When a defect pair of a N substitutional on O and a Zr substitutional on Al in corundum (Al2O3) (q = -1, S = 1/2, approximately C1 symmetry) is calculated with PBEsol on HSE06 geometries, the N↑ − N↓ summed over all Al atoms is 0.06 electrons, the N↑ − N↓ summed over all N atoms is 0.00 electrons, the N↑ − N↓ summed over all O atoms is 0.30 electrons and the N↑ − N↓ summed over all Zr atoms is 0.64 electrons.